{"formula": "InAl3BN5", "sg": "#160", "xc": "PET-OMAD-S (machine-learned potential)", "atomic volume [Å³/atom]": 10}